Within MACE-MPA-0 (machine-learned potential), RuPt (space group P4/mmm) (+3.6% shear strain between [100] and [001]) is found to have a lowest optical phonon at the zone centre (negative if imaginary) of 125.2 cm⁻¹.
TiZnCu2S4 (space group I-42m, tetragonal) was studied in N12, where its lowest optical phonon at the zone centre (negative if imaginary) equals 82.49 cm⁻¹.